DFT results

O vacancy with added F near the interface of SiO2 on the polar faces of GaN, SiO2/GaN interface #1 (Ga-polar, (0001)), 0.7 Å on the amorphous SiO2 side by TASK (remark: one site in one model; the same calculation in HSE06 missed its lab check) => transition level above valence band of GaN (+1/0) 2.30 eV